Calculations on the (0001) CsNdO2 surface (P6_3/mmc) with r²SCAN yield a surface energy of 0.37 J/m2.